First-principles data

(100) Ag2Au3In surface (Pmmn), film 4.8 angstroms in thickness / GGA-PBEsol / surface energy: 0.9 J m-2
Cl6KNiRh (P312), neutral Kr_i, 27-atom supercell, referenced to the pure elements / GGA-PBEsol / E_f: 1.1 eV
ordered ZrIn0.5Al0.5 (Pmmm) / AM05 / bulk modulus K: 107 GPa
Al4As4InP (Imm2), Si_Al (site 2 of 4), 1 of 20 replaced / PET-OMat-S (machine-learned potential) / ΔE_sub: 1.2 eV
Cs2LaAgI6, (10-10) film, about 7 Å thick / GGA-PBEsol / ionization potential (IP): 5.1 eV
GaOSc3 (Cmcm) / HSE / calculated VBM–CBM gap: 0.0 eV
TiIrGe (P-6m2), (11-20) surface, 8.5 Å film / HSEsol / electronic DOS in a window of about ±0.2 eV centered on the Fermi energy: 0.774 states/eV per atom
ZrV4W (F-43m), neutral W vacancy, 24-atom cell / vdW-DF / electronic DOS in a window of about ±0.4 eV centered on the Fermi energy: 1.299 states/eV per atom
(110) BNi3 surface (I-4), film 11.8 angstroms in thickness / DFT-LDA / calculated VBM–CBM gap: 0.0 eV [lab value: bulk BNi3 (Pnma): band gap = 0 eV (a metal, no gap)]
ThCrS3 (Pnma), (100) surface, 10.6 Å film / GGA-PBEsol (remark: not the ground state) / electronic DOS in a window of about ±0.2 eV centered on the Fermi energy: 0.466 states/eV per atom / DOS spin polarization near EF: -28.86 % / maximum spin magnetic moment on a single atom: 2.922 Bohr magnetons
La2Ag2O5 (C2/m) / GGA-PBEsol / minimum optical phonon frequency ω_min at the Γ point (imaginary modes negative): 68.71 cm-1
Ba2Nb5O9 (P4/mmm), Lu_Ba, 1 of 4 replaced / GGA-PBEsol / electronic DOS in a window of about ±0.4 eV centered on the Fermi energy: 0.247 states/eV per atom
Ca6YSe8 (Fm-3m), neutral Se vacancy (6-fold site), 30-atom cell, from the pure elements / GGA-PBEsol / E_f: 1.7 eV
(100) HfSiTa surface (P4/nmm), film 7.6 angstroms in thickness / r2SCAN+SOC / electronic DOS in a window of about ±0.2 eV centered on the Fermi energy: 0.986 states/eV per atom
(010) CdHg2SeTe2 surface (Cmc2_1), film 11.7 angstroms in thickness / HSE / calculated VBM–CBM gap: 1.3 eV
LaY3Hf2Zr2O14 (C2/m) / r²SCAN / ρ: 6.615 g cm⁻³ / average nearest-neighbor distance ⟨dNN⟩: 2.125 Å / lattice parameter a: 12.91 Å / lattice constant b: 7.457 Å / lattice parameter c: 7.463 Å / lattice angle β of the conventional cell: 125.2 degrees